Calculated properties

r2SCAN+rVV10 gives Hf(NMe2)4 adsorbed on bare Au(111) (coverage 0.86 per nm², intact) (remark: this method missed its lab check; the real surface's reconstruction is left out) an adsorption energy (negative if bound) of -2.01 eV.